DFT results

rev-vdW-DF2 run on Sn2O3, Bi substituting for Sn (6-fold site) in a sheet, 1 in 12 (remark: doubtful) finished: ionization potential (IP) = 5.6 eV
r²SCAN run on monoclinic Pt2MnSe6 (C2/m), isolated sheet, 2 layers finished: ionization potential (IP) = 5.5 eV